DFT results

Q: What does r²SCAN give for amorphous indium gallium oxide (In:Ga = 2:1 in atomic ratio) with interstitial hydrogen (180-atom sample no. 2, Fermi level at the conduction band minimum, against ½H2) (remark: a learned potential made the glass; not checked against measurements; the trap may ionise in a larger cell; includes a lasting rearrangement of the glass)?
A: The formation energy of a hydroxyl with two nearby trapped electrons at the most stable site in charge state -1 is 0.92 eV.